At the DFT-PBEsol level, Ti2SeS [P-3m1] (4 + 4 superlattice) shows a DOS within ~0.4 eV of E_F of 0.599 states/eV per atom. According to DFT-r2SCAN, Ti10VCr [P-62m, No. 189] (superlattice period 2 + 2) has a DOS within ~0.4 eV of E_F of 1.241 states/eV per atom, a spin polarisation in the vicinity of the Fermi level of 14.67 % and a largest single-site spin moment (m_max) of 3.326 Bohr magnetons.